Computed values

bare W(110), surface W atom (bonded to 10 W, and to Si of the adsorbate; level with the adsorbate-free surface's top heavy atom) beside reacted SiMe3Cl (split into C3H9Si (on W) and Cl (on W)), coverage 0.88 per nm² | r2SCAN+rVV10 (remark: other products may be lower) | lower end of the W–W bond-length range 2.67 Å | longest W–W bond length 3.20 Å | W–Si(ads) bond length 2.63 Å